With DFT-r2SCAN, we obtain for KHfSe2 (R-3m) an enthalpy of formation of -1.48 eV per atom.

With DFT-r2SCAN, we obtain for CsTiOF3 (P31m) an enthalpy of formation of -3.44 eV per atom.

Calculations on the Ti-W-Tc compound TiWTc2 (Fm-3m) with DFT-r2SCAN yield an enthalpy of formation of -0.45 eV per atom.

Calculations on potassium gold telluride (K3AuTe2) (C2/c) with r2SCAN+rVV10 yield an enthalpy of formation of -0.93 eV per atom.